Simulation summary

According to r²SCAN+rVV10//rev-vdW-DF2, SiH2Br adsorbed on Si-terminated TaSi2(10-12) (remark: the same calculation in rev-vdW-DF2 missed its lab check) has a ΔE_form with SiH4, HBr and H2 gases as the energy reference of -1.92 eV.
According to transition-state theory on HSE06-D3(BJ)//r²SCAN+rVV10 (no better than guessing on published processes), the initial uptake of SiH4 with no inhibitor on bare Ge(100) in the p(2×2) buckled-dimer reconstruction relative to OH-terminated amorphous SiO2 (4.1 groups/nm²) (precursor at 10 Pa) (remark: r2SCAN+rVV10 missed its lab check on sticking probabilities; first steps on ideal surfaces, not a film's selectivity; one patch of a glass that a learned potential made; the limits are for a further step that takes 1 s or no time; the slab has a lower form; this approach missed its lab check on selectivity) has a lower bound on log10 of the ratio of the uptake rate on bare Ge to that on SiO2 at 500 °C of 6.3, a lower bound on log10 of the ratio of the uptake rate on bare Ge to that on SiO2 at 600 °C of 4.3, an upper limit at 500 °C of log10(uptake rate on bare Ge / uptake rate on SiO2) of 7.3 and an upper limit at 600 °C of log10(uptake rate on bare Ge / uptake rate on SiO2) of 6.7.
According to harmonic transition-state theory on r²SCAN+rVV10//rev-vdW-DF2, the reaction Ti(N(CH3)2)3(Cp)* → Ti(N(CH3)2)3* + (Cp)* on Al-terminated γ-TiAl(110) (remark: the same calculation in rev-vdW-DF2 missed its lab check on barriers; no saddle, and the path may rise further; the slab's lower magnetic state isn't used) has a log10 of the forward rate coefficient in s⁻¹ at 200 °C of 5.4, a log10 of the forward rate coefficient in s⁻¹ at 300 °C of 6.7, a log10 of the forward rate coefficient in s⁻¹ at 400 °C of 7.5, a log10 of the site-normalized backward rate constant in s⁻¹ at unit coverages, 300 °C of -3.1 and a log10 of the fraction of gas-phase collisions with the surface that lead to reaction at 300 °C of -4.3.
According to r²SCAN+rVV10 on rescaled rev-vdW-DF2 geometries, one copper atom incorporated on the cobalt sublattice of CoSi at 4.3 Å below the Co/Si-terminated (100) face (remark: the same calculation in rev-vdW-DF2 missed its lab check on pure metals; the slab may have a lower magnetic state; the clean slab may be magnetic) has an energy to replace one cobalt atom with copper, using solid copper and ferromagnetic solid cobalt as reservoirs of 1.12 eV.
At the DD-r²SCAN level, an As-vacancy complex in diamond cubic silicon [No. 227] (net spin 0 μB at charge +1 and 1 μB at charge 0) (remark: the carrier moves to other atoms on the way, and a lower barrier may exist; such barriers missed their lab check, and real ones can be far lower) shows a Marcus electron-capture barrier, q = +1 of 1.29 eV.
At the r²SCAN+rVV10 level, a free-standing (101) film of 8 cation layers cut from polar orthorhombic (Pca21) HfO2 (polar axis c, 1×2 cell, with 3 × (OH⁻ added on the positive face and H⁺ added on the negative face) per 73 Å² cell) (remark: not checked against measurements) shows a relaxation of the metal-layer spacing d_1,2 compared with the bulk crystal (first layer on the positive side of the polarization) of -5.0 %, a relaxation of the metal-layer spacing d_2,3 compared with the bulk crystal (first layer on the positive side of the polarization) of -3.0 %, a relaxation of the metal-layer spacing d_3,4 compared with the bulk crystal (first layer on the positive side of the polarization) of -0.8 %, a relaxation of the metal-layer spacing d_4,5 compared with the bulk crystal (first layer on the positive side of the polarization) of 0.1 %, a relaxation of the metal-layer spacing d_5,6 compared with the bulk crystal (first layer on the positive side of the polarization) of -1.1 % and a relaxation of the metal-layer spacing d_6,7 compared with the bulk crystal (first layer on the positive side of the polarization) of 2.1 %.
At the r²SCAN+rVV10 with HSE06 band edges + a hydrogenic model with r²SCAN's band mass level, Zr replacing In in indium antimonide-I (in the growth that favours it most, with chemical potentials relative to the elements of -1.38 eV for Zr and -0.1 eV for In) (remark: an unsure finite-size correction; not checked against measurements) shows a defect formation energy at the valence band maximum (q = 0) of 1.86 eV.
At the optB88-vdW//r²SCAN+rVV10 level, the reaction Ru(tmm)(CO)3 → Ru(tmm)(CO)2* + CO (Ru(tmm)(CO)3 = tricarbonyl(trimethylenemethane)ruthenium) on amorphous Si2N2O with 1.7 NH2, 3.4 OH and 3.4 NH per nm² (1.18 nm² cell) (remark: r2SCAN+rVV10 missed its lab check on barriers; its edge-sharing tetrahedra may be unusually reactive; one patch of a glass that a learned potential made; the slab has a lower form) shows a surface reaction barrier starting from the adsorbed state of 1.60 eV and an ETS relative to the separated reactants of 0.74 eV.
At the LAK level, LiRuIn2 [No. 225] (remark: not checked against measurements) shows an AFS (sum of spin-up and spin-down) of 30.9 Å⁻², an average Fermi velocity of 7.51 ×10⁵ m/s and a N(EF) of 0.476 states/(eV atom).
According to LC-ωPBE-D3(BJ)/SMD//B3LYP-D4, the Si–N scission of a water-solvated silicon nitride cluster (Si(NHSiH3)2(NH2)-NH2) by HF in combination with the H3O⁺ cation (3 further explicit waters, etchant at 1 mol/L, its parts already together, associative path) (remark: this method missed its lab check; the change with temperature is unreliable; rough, as its top isn't a saddle; ωB97M-V's Si-N barriers are far below those from measured etch rates) has a log10 of the pseudo-first-order Eyring rate constant per bond in s⁻¹ at 80 °C and 1 mol/L preassociated etchant of 6.5.
At the r²SCAN+rVV10//rev-vdW-DF2 level, Ta(NH2)F2/ε-TaN(10-11) (N-terminated surface) (remark: the same calculation in rev-vdW-DF2 missed its lab check) shows an E_f (vs. Ta(s), HF(g), NH3(g), H2(g)) of -5.81 eV.
According to r2SCAN meta-GGA, (Y, Ta) co-doped monoclinic HfO2 (P21/c) with 3.12% Y and 3.12% Ta on the cation sites (stress-free, one quasi-random Hf30YTaO64 cell) (remark: not checked against measurements) has a shortest pseudocubic lattice parameter of 5.119 angstrom, a middle pseudocubic lattice parameter of 5.186 angstrom and a pseudocubic long-axis length of 5.298 angstrom.
At the DD-r²SCAN level, Zn replacing La in A-lanthanum oxide (net spin 3 μB at charge +2 and 2 μB at charge +1) (remark: the same atoms are lower as another defect; the spin is unsure; the host itself traps this carrier about as well) shows a double donor level (2+/+) above Ev of 1.06 eV and a double donor level (2+/+) below Ec of 4.97 eV.
At the PBEsol with spin–orbit coupling + Boltzmann transport level, rough Ir(111) (fcc, 0.5 ML self-adatoms, random lattice sites) (mean of 2 samples, 102 Å² surface cell) (remark: the same calculation in r2SCAN missed its lab check) shows a surface diffuseness 1 − p (0 = fully specular) of 0.852 and a Δρ·d per surface, thick-film limit of 5.31 μΩ cm nm.
At the r²SCAN-D4//ωB97X-D3(BJ) level, the gas-phase dissociative ionization e⁻ + GaH3(PH3) → GaH3 + PH3⁺ + 2 e⁻ (remark: not checked against measurements) shows an Eth (thermochemical, 0 K) of 10.24 eV.
At the r²SCAN+rVV10 level, an unsupported 8-cation-layer (101) slab cleaved from ferroelectric o-Hf0.5Zr0.5O2 (Pca21) (polar axis c, Hf and Zr in alternate planes, with 1 × (O²⁻ added on the positive face and O²⁻ taken off on the negative face) per 37 Å² cell) (remark: not checked against measurements; it may have no barrier to the lower form; only metastable; the k-mesh can miss a band edge) shows an ionisation energy EI on the P+ side of 6.75 eV, an ionization potential of the negatively polarized surface of 4.31 eV, an electron affinity E_vac − EC on the side with positive bound polarization charge of 3.94 eV, an EA (negative polar face) of 1.50 eV and a calculated band-gap energy (counting any surface states) of 2.81 eV.